At the GGA-PBEsol level, ordered ZnS0.4Te0.6 in I-4m2, No. 119 shows an elastic-constant Debye temperature T_D of 258.5 K.
At the GGA-PBEsol level, Sr3Al2O6 in I4/mmm, No. 139 shows an elastic-constant Debye temperature T_D of 550.2 K.
At the GGA-PBEsol level, YAgF4 in P4/mmm, No. 123 shows an elastic-constant Debye temperature T_D of 323.9 K.
At the GGA-PBEsol level, KTlS in P3m1 shows an elastic-constant Debye temperature T_D of 139.9 K.
According to GGA-PBEsol, Al4NPAs2 in Amm2, No. 38 has an elastic-constant Debye temperature T_D of 439.8 K.
According to HSE, LuNi4Sn in Cmmm, No. 65 has an elastic-constant Debye temperature T_D of 345.8 K.
At the PET-OMAD-S (machine-learned potential) level, KRbLi2ZrTe4 in P2, No. 3 shows an elastic-constant Debye temperature T_D of 140.1 K.
According to GGA-PBEsol, YCuTe2O8 in P-1 has an elastic-constant Debye temperature T_D of 370.1 K.
According to GGA-PBEsol, BaCa4Bi2O2 in Pmm2, No. 25 has an elastic-constant Debye temperature T_D of 223.1 K.
At the SG4 level, MgSc2In in P4/mmm, No. 123 shows an elastic-constant Debye temperature T_D of 350.3 K.
At the GGA-PBEsol level, Y2Zn2AsSbO2 in P4mm, No. 99 shows an elastic-constant Debye temperature T_D of 303.6 K.
According to r²SCAN, TiSe in P-6m2 has an elastic-constant Debye temperature T_D of 479.4 K.